{"compound": "interstitial B at the coincident interface between θ-phase CuAl2(001) with Al termination and WC-prototype TaN(0001) with N termination", "system": "solute coverage 1 atom per 1.08 nm², 3:15 coincidence cell, 15° rotation, TaN strained 0.1% and -3.7%", "method": "RPBE", "remark": "not checked against measurements; an idealized interface, with no sites tried inside the TaN", "E_seg,min (bulk interstitial reference in CuAl2, negative = bound) [eV]": -0.50}